*HCOOH → *HCOO + *H on C6H6*-precovered Mo(110), 1.7 C6H6* nm⁻², 1.75 nm² cell
functional: harmonic transition-state theory on r2SCAN+rVV10//rev-vdW-DF2
remark: the same calculation in rev-vdW-DF2 missed its lab check on clean surfaces' barriers; any barrier to entering the layer is left out
base-10 logarithm of the reaction probability per incident gas molecule at 300 °C, if not blocked by the layer: 0.0